According to r2SCAN on HSE06 geometries, Cr_{Si} in low quartz (SiO₂) (charge 0, spin 1, about C2 symmetry, nucleus: O with 1 Si at 1.62 Å and 1 Cr at 1.74 Å, 1.74 Å from the atom with the most spin, mean of 2 alike, the higher in isotropic coupling's size of 2 such) (remark: in a test radical the isotropic part was over 25% off the all-electron value) has a ¹⁷O Fermi contact term of -0.93 MHz and a uniaxial hyperfine constant b of the oxygen-17 nucleus (A∥ = a + 2b) of 2.92 MHz.

At the r2SCAN on HSE06 geometries level, Cr_{Hf} in monoclinic HfO₂ [#14] (charge +1, spin 1/2, about C1 symmetry, nucleus: O with 1 Cr at 1.64 Å and 2 Hf at 2.40 to 2.52 Å, 1.64 Å from the atom with the most spin) (remark: in a test radical the isotropic part was over 25% off the all-electron value) shows a ¹⁷O Fermi contact term of 16.4 MHz and a uniaxial hyperfine constant b of the oxygen-17 nucleus (A∥ = a + 2b) of -6.24 MHz.

According to PBEsol on HSE06 geometries, Ti_{Zr} in monoclinic ZrO₂ (charge +1, spin 1/2, about C1 symmetry, nucleus: O with 3 Zr at 2.03 to 2.21 Å, 2.78 Å from the atom with the most spin) (remark: a lower, rearranged state exists) has a ¹⁷O Fermi contact term of -4.36 MHz, a uniaxial hyperfine constant b of the oxygen-17 nucleus (A∥ = a + 2b) of -9.29 MHz, an e²qQ/h for ¹⁷O of -1.29 MHz and a net spin within the atom's Voronoi cell of 0.059 electrons.

At the r2SCAN on HSE06 geometries level, V_{Zn} in ZnO (charge +1, spin 3/2, about C3v symmetry, nucleus: O with 4 Zn at 1.95 to 1.98 Å, 3.04 Å from the atom with the most spin, mean of 6 alike) (remark: in a test radical the isotropic part was over 25% off the all-electron value) shows a ¹⁷O Fermi contact term of -1.34 MHz and a uniaxial hyperfine constant b of the oxygen-17 nucleus (A∥ = a + 2b) of -2.24 MHz.

At the DD-PBE0 on HSE06 geometries level, As_{Al} in α-Al₂O₃ (charge -1, spin 1/2, about C3 symmetry, nucleus: O with 3 Al at 1.82 to 1.92 Å and 1 As at 1.98 Å, 1.98 Å from the atom with the most spin, mean of 3 alike) shows a ¹⁷O Fermi contact term of 3.85 MHz, a uniaxial hyperfine constant b of the oxygen-17 nucleus (A∥ = a + 2b) of -4.97 MHz, an e²qQ/h for ¹⁷O of 1.71 MHz and a net spin within the atom's Voronoi cell of 0.029 electrons.

At the DD-PBE0 on HSE06 geometries level, N_{O} in anatase TiO₂ (charge +2, spin 1/2, about Cs symmetry, nucleus: O with 1 N at 1.37 Å and 2 Ti at 1.96 to 2.09 Å, 1.37 Å from the atom with the most spin) (remark: this charge is never the stable one) shows a ¹⁷O Fermi contact term of -24.5 MHz, a uniaxial hyperfine constant b of the oxygen-17 nucleus (A∥ = a + 2b) of -48.2 MHz, an e²qQ/h for ¹⁷O of -9.86 MHz and a net spin within the atom's Voronoi cell of 0.266 electrons.

According to hybrid DFT (HSE06), Mn_{Ga} in monoclinic Ga₂O₃ (charge 0, spin 2, on the Ga site with 6 O at a mean 2.00 Å, about C1 symmetry, nucleus: O with 2 Ga at 1.81 to 1.90 Å and 1 Mn at 2.07 Å, 2.07 Å from the atom with the most spin) has a ¹⁷O Fermi contact term of -16.1 MHz, a uniaxial hyperfine constant b of the oxygen-17 nucleus (A∥ = a + 2b) of -2.41 MHz, a net spin within the atom's Voronoi cell of 0.085 electrons, a site-projected net spin of s character (PAW sphere) of 0.007 electrons and a p contribution to the site's PAW-sphere spin magnetisation of 0.057 electrons.

At the DD-PBE0 on HSE06 geometries level, V_{In} in cubic In₂O₃ (charge 0, spin 1/2, on the In site with 6 O at a mean 2.19 Å, about C2 symmetry, nucleus: O with 1 O at 1.31 Å and 1 In at 2.47 Å, with the most spin, mean of 2 alike) shows a ¹⁷O Fermi contact term of -46.5 MHz, a uniaxial hyperfine constant b of the oxygen-17 nucleus (A∥ = a + 2b) of -83.8 MHz and a net spin within the atom's Voronoi cell of 0.479 electrons.

At the DD-PBE0 on HSE06 geometries level, S_{O} in InGaZnO₄ [#10] (Ga and Zn ordered in rows, charge +3, spin 1/2, on the O site with 3 In and 1 Zn at a mean 2.12 Å, about C1 symmetry, nucleus: O with 2 Zn at 1.85 to 1.97 Å and 1 Ga at 1.86 Å, 3.37 Å from the atom with the most spin) (remark: this charge is never the stable one) shows a ¹⁷O Fermi contact term of -10.9 MHz, a uniaxial hyperfine constant b of the oxygen-17 nucleus (A∥ = a + 2b) of -6.11 MHz, an e²qQ/h for ¹⁷O of 4.24 MHz and a net spin within the atom's Voronoi cell of 0.036 electrons.